According to r²SCAN, an O vacancy near the interface of HfO₂/SiO₂ on Si(001) (4.6 Å into the amorphous HfO2 from interface 3, the second interface of SiO2 with HfO2, at a site bonded to 3 Hf, Fermi level at the VBM of Si, against O2 molecules) (remark: one site in one model; not checked against measurements) has a formation energy (charge +1) of 6.55 eV and a formation energy (charge 0) of 6.68 eV.
At the optB88-vdW//rev-vdW-DF2 level, SiIN(C(CH₃)(NCH₃))(CH₃) adsorbed on Co/Si-terminated CoSi₂(110) (remark: the same calculation in rev-vdW-DF2 missed its lab check) shows a formation energy (against CH4(g), NH3(g), SiH4(g), HI(g) and H2(g)) of 1.31 eV.
According to HSE, As_Ga near the Al₂O₃/cation-terminated In₀.₅Ga₀.₅As(001) interface (3.1 Å into the In0.5Ga0.5As from interface 1, the upper cation-terminated (001) face of In0.5Ga0.5As against Al2O3, at a site bonded to 4 As, Fermi level at the VBM of In0.5Ga0.5As, against grey As and α-Ga) (remark: one site in one model; the defect moves or rebonds away from this site; a hybrid's energy for a metal is a doubtful reference; not checked against measurements) has a formation energy (charge 0) of 2.15 eV.
According to optB88-vdW//rev-vdW-DF2, CH3CH2C adsorbed on Si/Ti-terminated Ti5Si3(0001) (remark: the same calculation in rev-vdW-DF2 missed its lab check; the program warned about an electronic state) has a formation energy (against CH4(g) and H2(g)) of 1.19 eV.
According to r²SCAN, interstitial hydrogen near the interface between amorphous La₂O₃ and the underlying amorphous HfO₂ (host a-La₂O₃, depth from interface 1: 0.1 Å, bonded neighbors: 1 O at q = +1, 1 Hf and 2 La at q = -1, Fermi level: VBM of a-La₂O₃, reservoir: H₂ molecules) (remark: one site in one model; the H stays a proton, with its electrons on the stack's own atoms; not checked against measurements) has a formation energy (charge 0) of 1.21 eV.
According to r2SCAN+rVV10//rev-vdW-DF2, CH3CCHC(CH3)O adsorbed on Al-terminated Ni2Al3(10-11) (remark: the same calculation in rev-vdW-DF2 missed its lab check) has a formation energy (against CH4(g), H2O(g) and H2(g)) of 3.56 eV.
According to rev-vdW-DF2, SiF(ads) on Ir(100) (remark: this method missed its lab check) has a formation energy (against HF(g), SiH4(g) and H2(g)) of -4.16 eV.
At the rev-vdW-DF2 level, cyclo[C(CH₃)CH(SiI)CHCHCH] adsorbed on Sc/Si-terminated ScSi(010) (axes c < a < b) (remark: this method missed its lab check; an adsorbate has partly split; some starts fell apart, so it may be short-lived) shows a formation energy (against CH4(g), SiH4(g), HI(g) and H2(g)) of 4.57 eV.
At the r2SCAN+rVV10//rev-vdW-DF2 level, COOH adsorbed on Ru(0001) precovered with 2.5 acac per nm² (1.59 nm² cell, acac: acetylacetonate) (remark: the same calculation in rev-vdW-DF2 missed its lab check on clean surfaces) shows a formation energy (against H2O(g), CH4(g) and H2(g)) of 1.23 eV.
According to optB88-vdW//rev-vdW-DF2, SiH₂Cl adsorbed on a MnP-type RhSi(011) slab (axes b < a < c), Si-terminated and precovered with 20.2 Rh per nm² (1.58 nm² surface supercell) (remark: the same calculation in rev-vdW-DF2 missed its lab check on clean surfaces; a bond is so stretched that an adsorbate may be little more than its pieces; an adsorbed state may be short-lived) has a formation energy (against SiH4(g), HCl(g) and H2(g)) of -3.41 eV.
According to RPBE//rev-vdW-DF2, atomic H adsorbed on Ni/Si-terminated NiSi(111) precovered with 1.9 dmap per nm² (1.54 nm² cell, dmap: 1-dimethylamino-2-propoxide) (remark: the same calculation in rev-vdW-DF2 missed its lab check on clean surfaces; the layer rearranges into a lower form than its reference) has a formation energy (against H2(g)) of -0.52 eV.
At the optB88-vdW//rev-vdW-DF2 level, Ru(Me-amd)2 adsorbed on Al/Ru-terminated RuAl(110) (Me-amd: N,N'-dimethylacetamidinate) (remark: the same calculation in rev-vdW-DF2 missed its lab check) shows a formation energy (against Ru(s), CH4(g), NH3(g) and H2(g)) of 6.25 eV.
According to r2SCAN+rVV10//rev-vdW-DF2, AlH(iPr-amd) adsorbed on Al/Cu-terminated η2-CuAl(001) (axes b < c < a) (iPr-amd: N,N'-diisopropylacetamidinate) (remark: the same calculation in rev-vdW-DF2 missed its lab check) has a formation energy (against Al(s), CH4(g), NH3(g) and H2(g)) of 5.04 eV.
At the DD-PBE0 level, interstitial O in amorphous InGaZnO4 (cooled at 270 K/ps) (at a site where it rests at charge 0 as a peroxide ion, with O bonded to Zn at 2.01 Å, Zn at 2.05 Å, In at 2.34 Å, and O bonded to Zn at 2.06 Å, Ga at 2.14 Å, Fermi level at the conduction band minimum, against ½O2) (remark: a learned potential made the glass; not checked against measurements, and a related check on crystals missed; a single hole may be bound too weakly; one site in one model; a lower form of another sort isn't counted) shows a formation energy (charge -1) of -0.12 eV.
At the rev-vdW-DF2 level, Al(CH3CH(CH2)CH3)Cl adsorbed on Al-terminated D023-ZrAl3(110) (remark: this method missed its lab check) shows a formation energy (against Al(s), CH4(g), HCl(g) and H2(g)) of 0.11 eV.
At the r²SCAN level, an O-vacancy defect near the SiO₂/Si₀.₇₅Ge₀.₂₅(001) interface, Si₀.₇₅Ge₀.₂₅ strain-free (depth 3.1 Å in a-SiO₂ from interface 1, 2-fold Si-coordinated site, E_F = E_V(Si₀.₇₅Ge₀.₂₅), O₂ molecule as reference) (remark: one site in one model; not checked against measurements) shows a formation energy (charge +1) of 8.34 eV and a formation energy (charge 0) of 5.73 eV.
At the HISS level, a single O vacancy near where noncrystalline Al₂O₃ meets the (112̄0) face of ZnO (0.6 Å into the ZnO from interface 2, at a site bonded to 1 Al + 3 Zn, Fermi level at the VBM of ZnO, against O2 molecules) (remark: one site in one model; not checked against measurements) shows a formation energy (charge +2) of -1.65 eV, a formation energy (charge +1) of 1.70 eV and a formation energy (charge 0) of 4.66 eV.
At the r2SCAN+rVV10//rev-vdW-DF2 level, atomic N adsorbed on Al-terminated Al3Ti(110) precovered with 10.7 N per nm² (1.4 nm² cell) (remark: the same calculation in rev-vdW-DF2 missed its lab check on clean surfaces; the surface itself rearranges) shows a formation energy (against NH3(g) and H2(g)) of -1.54 eV and a change in adsorption energy from the clean surface (positive if weaker) of -1.14 eV.
At the HSE level, interstitial Cl near the interface of amorphous Al2O3 on amorphous InGa3Zn2O8 (1.3 Å into the amorphous InGa3Zn2O8 from interface 2, bonded to 1 Ga + 1 In + 1 Zn at charge +1, bonded to 1 Ga + 1 Zn at charge -1, Fermi level at the VBM of amorphous InGa3Zn2O8, against Cl2 molecules) (remark: one site in one model; includes a wider rearrangement of the stack; the defect moves or rebonds away from this site; not checked against measurements) shows a formation energy (charge 0) of 1.46 eV and a formation energy (charge -1) of 2.62 eV.
At the HSE level, H interstitial near the interfaces of Hf₀.₅Zr₀.₅O₂ on SiO₂ on Si(001) (2.3 Å into the amorphous Hf0.5Zr0.5O2 from interface 2, the first interface of SiO2 with Hf0.5Zr0.5O2, bonded to 1 O at charge +1, bonded to 2 Hf at charge -1, Fermi level at the VBM of Si, against H2 molecules) (remark: one site in one model; not checked against measurements) shows a formation energy (charge -1) of 0.80 eV.
At the HISS level, H interstitial close to the Si(001)/HfO₂ interface (0.5 Å into the Si from interface 2, the lower (001) face of Si against HfO2, bonded to 1 O at charge +1, bonded to 2 Hf at charge -1, Fermi level at the VBM of Si, against H2 molecules) (remark: one site in one model; not checked against measurements) shows a formation energy (charge 0) of 1.73 eV.
At the HSE level, an O vacancy in amorphous In-Sn-Zn oxide (In:Sn:Zn = 3:1:2) (mean over sites, Fermi level at the conduction band minimum, against ½O2) (remark: a learned potential made the glass; not checked against measurements; some of its traps are shallow in r2SCAN, and may ionise in a larger cell; at some sites another trap is over 1 eV lower) shows a formation energy (charge 0) of 3.15 eV.
At the HISS level, La on Hf's site near the interface of monoclinic HfO2(001) on amorphous SiO2 (0.9 Å into the monoclinic HfO2 from interface 2, at a site bonded to 7 O, Fermi level at the VBM of monoclinic HfO2, against double hcp La and hcp Hf) (remark: one site in one model; a hybrid's energy for a metal is a doubtful reference; not checked against measurements) shows a formation energy (charge +1) of 0.83 eV, a formation energy (charge 0) of 2.84 eV and a formation energy (charge -1) of 4.88 eV.
According to r2SCAN+rVV10//rev-vdW-DF2, BH₂ adsorbed on Mo(110) with an I precoverage of 6.2 nm⁻² (1.12 nm² surface supercell) (remark: the same calculation in rev-vdW-DF2 missed its lab check on clean surfaces) has a formation energy (against BH3(g) and H2(g)) of -1.85 eV and a change in adsorption energy from the clean surface (positive if weaker) of 0.81 eV.
According to rev-vdW-DF2, SiH₂I adsorbate on tetragonal MoSi₂(112) (Si termination) precovered with (CH₃)₃CN at 2.4 nm⁻² (1.65 nm² surface supercell) (remark: this method missed its lab check on clean surfaces) has a formation energy (against SiH4(g), HI(g) and H2(g)) of -1.37 eV.
According to HSE, a Si vacancy near the interface of SiO2 on relaxed Si0.25Ge0.75(001) (0.2 Å into the amorphous SiO2 from interface 1, at a site bonded to 2 O + 2 Si, Fermi level at the VBM of Si0.25Ge0.75, against Si) (remark: one site in one model; the defect moves or rebonds away from this site; includes a wider rearrangement of the stack; not converged with the cell's size; not checked against measurements) has a formation energy (charge -2) of 3.30 eV.
At the HSE06 (relaxed in HSE06) level, Cl interstitial in an amorphous In-Ga mixed oxide (In:Ga = 1:5 by moles of metal) (averaged over sites, E_F = CBM, ½Cl₂ reference) (remark: a learned potential made the glass; not checked against measurements) shows a formation energy (charge -1) of -0.89 eV.
At the rev-vdW-DF2 level, Rh(cyclo[CCHCHCHCH]) adsorbed on Al/Rh-terminated RhAl(110) precovered with 2.0 Al(CH3) per nm² (1.01 nm² cell) (remark: this method missed its lab check on clean surfaces; an adsorbed state may be short-lived) shows a formation energy (against Rh(s), CH4(g) and H2(g)) of 5.14 eV and a change in adsorption energy from the clean surface (positive if weaker) of -1.13 eV.
According to RPBE//rev-vdW-DF2, SiH3SiH2SiH2 adsorbed on Si-terminated NbSi2(10-12) precovered with 16.9 Nb per nm² (1.53 nm² cell) (remark: the same calculation in rev-vdW-DF2 missed its lab check on clean surfaces; the surface itself rearranges; the layer rearranges into a lower form than its reference; an adsorbed state may be short-lived; the layer is metastable) has a formation energy (against SiH4(g) and H2(g)) of -2.68 eV.
At the optB88-vdW//rev-vdW-DF2 level, CHOH* on Rh(211) at an acac precoverage of 1.7 nm⁻² (1.78 nm² cell, acac: acetylacetonate) (remark: the same calculation in rev-vdW-DF2 missed its lab check on clean surfaces) shows a formation energy (against CH4(g), H2O(g) and H2(g)) of 0.69 eV.
According to HSE, Ga-vacancy defect near the interface of a pseudomorphically strained Al₀.₂₅Ga₀.₇₅N epilayer on GaN(0001) (1.0 Å into the Al0.25Ga0.75N from interface 2, the N face, (000-1), of GaN against Al0.25Ga0.75N, at a site bonded to 4 N, Fermi level at the VBM of GaN, against α-Ga) (remark: one site in one model; a hybrid's energy for a metal is a doubtful reference; not checked against measurements) has a formation energy (charge 0) of 7.87 eV, a formation energy (charge -1) of 9.22 eV, a formation energy (charge -2) of 10.97 eV and a formation energy (charge -3) of 13.11 eV.
At the HISS level, substitutional Hf on an In site near the amorphous HfO₂/amorphous In₃GaZn₂O₈ interface (4.6 Å into the amorphous In3GaZn2O8 from interface 1, at a site bonded to 6 O, Fermi level at the VBM of amorphous In3GaZn2O8, against hcp Hf and tetragonal In) (remark: one site in one model; a hybrid's energy for a metal is a doubtful reference; not checked against measurements) shows a formation energy (charge +1) of -8.81 eV.